r2SCAN meta-GGA run on Pt2Ge3 in P63/mmc, no spin finished: average volume per atom = 17.8 Å³/atom
r2SCAN meta-GGA run on cubic GaCoFeNb in F-43m, #216, (110) surface finished: surface energy = 2.19 J m-2
r2SCAN meta-GGA run on monoclinic Ca₅GeP₂ in P2₁/m, #11 finished: ΔHf = -1.09 eV atom⁻¹
r2SCAN+U run on orthorhombic RuNiSbO₆ in Cmmm, #65 finished: ρ = 6.41 g/cm3, decomposition energy ΔEd (compound minus competing phases) = 25 meV/atom
G0W0@r2SCAN run on monoclinic arsenic trioxide (As₂O₃) in Cc, #9 finished: theoretical difference between the direct and fundamental G0W0 band gaps without excitonic effects = 0.12 eV
r2SCANh run on orthorhombic Ni₂MgH₃ in Cmce, #64 finished: theoretical band-gap energy = 0.00 eV
HSEsol run on cubic Ba₃SbI₃ in Pm-3m, #221 finished: average volume per atom = 47.6 Å³/atom
r2SCAN+rVV10 run on Au3SbSe4 in P21/m finished: average volume per atom = 23.9 Å³/atom
r2SCAN meta-GGA run on tetragonal Nb₄Gd₃O₃ in I4/mmm, #139 finished: average volume per atom = 16.3 Å³/atom
r2SCAN meta-GGA run on orthorhombic Be₃SiB₂ in Pnma, #62, (301) surface finished: surface energy = 1.73 J m-2
r2SCAN meta-GGA run on monoclinic RuTi₂O₆ in P2₁/c, #14 finished: largest local moment = 0.93 μ_B, saturation magnetisation μ_0M_s = 0.00 T, magnitude of the spin polarisation of the Fermi-level density of states = 0.00 %, energetic preference for ferromagnetism over the lowest-lying alternative ordering = -70 meV per magnetic atom
r2SCAN meta-GGA run on rhombohedral MnMo₂Hf in R-3m, #166 finished: ΔHf = -0.05 eV atom⁻¹
r2SCAN meta-GGA run on orthorhombic NbIn₂O₅ in Pnma, #62 finished: average volume per atom = 12.8 Å³/atom
r2SCAN meta-GGA run on orthorhombic Pd₉Te in Cmmm, #65 finished: ρ = 11.58 g/cm3, decomposition energy ΔEd (compound minus competing phases) = 39 meV/atom, atomisation energy per atom = 4.00 eV atom⁻¹, DOS(EF) = 1.19 per eV per atom
diffusion Monte Carlo on cohesion (with LDA's fixed nodes, against r2SCAN) run on cubic beryllium arsenide (Be₃As₂) in Ia-3, #206 finished: diffusion Monte Carlo correction to the cohesive energy = -0.29 eV atom⁻¹
r2SCAN+rVV10 run on Hf4S5 in P63/mmc finished: average volume per atom = 18.4 Å³/atom